Simulation summary

Q: What does DFT-r2SCAN give for the (10-10) surface of TiO (P-62m) (ending in O over Ti)?
A: The outer atoms move out from slab middle (O) is 0.10 Å.

Task: estimate the DFT-r2SCAN result for the Ca(Al)–Zn(Al) center in alpha-aluminium oxide (R3̄c) (remark: the host may rearrange around Ca_Al–Zn_Al(+2)).
Answer: binding energy (positive if they attract) (Ca_Al(+1) + Zn_Al(+1) → Ca_Al–Zn_Al(+2)) -0.03 eV

Task: estimate the DFT-r2SCAN result for neutral V(As) in MgAs₂ (I4₁22) (under arsenic-rich conditions).
Answer: unrelaxed formation energy 2.45 eV and change of net moment 1 μB

Q: What does PBE0 give for La on Hf's site next to W on Hf's site in HfZrO4 (Pc) (an ordered alloy)?
A: The binding energy (positive if they attract) (La_Hf(0) + W_Hf(+2) → La_Hf–W_Hf(+2)) is 0.26 eV, the binding energy (positive if they attract) (La_Hf(-1) + W_Hf(+2) → La_Hf–W_Hf(+1)) is 0.51 eV, the binding energy (positive if they attract) (La_Hf(-1) + W_Hf(+1) → La_Hf–W_Hf(0)) is 0.32 eV, the binding energy (positive if they attract) (La_Hf(-1) + W_Hf(0) → La_Hf–W_Hf(-1)) is 0.06 eV and the binding energy (positive if they attract) (La_Hf(-1) + W_Hf(-1) → La_Hf–W_Hf(-2)) is 0.00 eV.

Q: What does r2SCAN with HSE06 band edges give for Al(Mg) in InMgAgF₆ (P4₂nm) (under the most favorable growth conditions for the defect) (remark: further charges may be stable)?
A: The formation energy with Fermi level in mid gap is 1.47 eV.

Q: What does DFT-r2SCAN give for the (10-10) surface of CeZnIn (P63/mmc) (ending in half a plane of Ce over ZnIn)?
A: The work function is 2.26 eV.

Task: estimate the r2SCAN with HSE06 band edges result for Au vacancy in half-Heusler ScAuSn (F-43m) (in the growth that favours it most).
Answer: formation energy with Fermi level in mid gap 0.84 eV

Task: estimate the DFT-r2SCAN result for NaLi₃N₄H₈(112) (I4̄) (NaLiH termination above H, from the bulk band edges).
Answer: electron affinity 1.04 eV

Task: estimate the r2SCAN with HSE06 band edges result for F vacancy in SrAlF5 (P21/c) (site 4e at 0.22 0.61 0.85, in the growth that favours it most).
Answer: formation energy with Fermi level in mid gap -0.94 eV

Q: What does r2SCAN+rVV10 give for TeI₃Cl (Pmn2₁)?
A: The computed least direct gap with spin-orbit coupling is 1.36 eV.

Q: What does DFT-HSE06 give for the (102) surface of Sr2Sc2(B2O5)(BO3)2 (P-1) (ending in O over O and 2 O, from the bulk band edges)?
A: The ionization potential is 6.95 eV.

Task: estimate the DFT-r2SCAN result for the As(N)–Ca(Ga) center in α-gallium(III) nitride (remark: As_N–Ca_Ga can rearrange into a lower defect).
Answer: binding energy (positive if they attract) (As_N(+1) + Ca_Ga(0) → As_N–Ca_Ga(+1)) 0.29 eV, binding energy (positive if they attract) (As_N(0) + Ca_Ga(0) → As_N–Ca_Ga(0)) 0.27 eV and binding energy (positive if they attract) (As_N(0) + Ca_Ga(-1) → As_N–Ca_Ga(-1)) -0.39 eV